Calculations on the band of the O-H stretch of OH bonded to Si (one mode per cell) at the reacting site before the step O-H* + SiMe3(NMe2) → O-SiMe3* + HNMe2 on α-cristobalite SiO<sub>2</sub>(101) surface with 2.4 trimethylsiloxy and 2.4 OH groups per nm² (cell area 1.6 nm²) with GGA-PBEsol (remark: not checked against measurements; one of several forms of this termination) yield an infrared intensity I<sub>⊥</sub> (per cell, field perpendicular to the surface plane) of 4.0 km/mol.